| formula | space group | system | functional | remark | result |
|---|---|---|---|---|---|
| aluminium selenide | - | (110)-cut slab, roughly 7 angstroms thick | LDA | - | electron affinity (EA) 4.1 eV |
| tetragonal Ga2Y4N | I4/mmm | - | PET-OMat-S (machine-learned potential) | - | heat of formation -0.8 eV/atom |
| monoclinic Bi3CoMn2S6 | C2/m | - | HSE06 | - | net magnetization 0.7 μB per atom |
| cubic BiPu4Sb3 | Pm-3m | - | PET-OMat-S (machine-learned potential) | - | heat of formation -0.6 eV/atom |
| cubic barium yttrium oxide | Fd-3m | - | PBEsol | - | average high-frequency dielectric constant 3.986; n_avg (long-wavelength limit, mean over directions) 1.996; extraordinary minus ordinary refractive index 0.000 |
| orthorhombic ordered Cd0.8Zn0.2S0.2Se0.8 | Imm2 | - | PBEsol | - | volume per atom 26 Å³/atom |
| monoclinic ordered Sn0.125Ge0.75Si0.125 | Cm | - | PBEsol | - | density of states within about 0.4 eV of the Fermi energy 0.080 states/eV per atom |
| cubic FeLu2S4 | Fd-3m | selenium atom occupying a sulfur lattice site, sublattice concentration 1/16 | vdW-DF-C09 | - | density of states within about 0.4 eV of the Fermi energy 0.489 states/eV per atom; degree of spin polarisation around EF -97.54 %; total spin moment per cell 16 μ_B; highest spin magnetic moment among all atomic sites 3.368 μ_B |
| monoclinic Ga6InP2As5 | Cm | neutral arsenic antisite on the gallium site (site 1 of 6), supercell size: 28 atoms, reference: pure elements | TPSS | doubtful: it includes the strain energy of another functional's geometry | ΔEf 2.3 eV |
| monoclinic In2PdSr2(010) surface | C2/m | 8.8 Å slab | HSEsol | - | vacuum work function 3.2 eV |
| rhombohedral ordered PbS0.75Se0.25 | R-3m | neutral sulfur vacancy (site 2 of 2), supercell size: 32 atoms | PBEsol | doubtful | total spin moment per cell 0.213 μ_B; highest spin magnetic moment among all atomic sites 0.023 μ_B |
| Be3ZnTeS3 | R3m | - | PBEsol | - | average high-frequency dielectric constant 6.272; n_avg (long-wavelength limit, mean over directions) 2.504 |